DFT results

rocksalt lead sulfide (uniaxial strain ε = +2.4% along [111]) was studied in LDA, where its calculated band-gap energy equals 0.20 eV. As measured, unstrained PbS (NaCl type, Fm-3m) has a band gap of 0.42 eV (300 K, direct). HfZr<sub>3</sub>Se<sub>8</sub> in Pm, no. 6 was studied in PBEsol, where its ΔH<sub>f</sub> equals -1.30 eV per atom. In<sub>3</sub>PAs<sub>2</sub> in I-4m2, no. 119 was studied in r²SCAN, where its total energy with respect to the C2221-ordered phase equals 1.566 meV per atom. Within LDA+U, Pb<sub>2</sub>CuCdO<sub>4</sub> in P4/mmm, no. 123 (pressure: 1.5 GPa) is found to have a density of states within about 0.2 eV of the Fermi energy of 0.104 states/eV per atom. Sn<sub>2</sub>GeSi<sub>3</sub>N<sub>8</sub> in Pm, no. 6 (-3% biaxial (010) strain at constant perpendicular cell length) was studied in PBE, where its mean nearest-neighbor separation equals 1.780 Å, its shortest N–neighbor distance in the first coordination shell equals 1.700 Å and its longest N bond length in the first coordination shell equals 2.067 Å. AuBiSSe in R3m, no. 160 was studied in PBE+D3(BJ), where its ΔH<sub>f</sub> equals -0.02 eV per atom. Within r²SCAN, CaNb<sub>2</sub>O<sub>6</sub> (calcium metaniobate) in P4<sub>2</sub>/mnm, no. 136 (-3.6% (001) biaxial strain) is found to have an electron effective mass of 1.36 m_e. Within SCAN, SiC (silicon carbide) in Pm, no. 6 (remark: doubtful: it includes the strain energy of another functional's geometry) is found to have a ΔH<sub>f</sub> of 0.66 eV per atom. When SiC (β, F-43m) is measured, the formation enthalpy is -65 kJ/mol (298.15 K).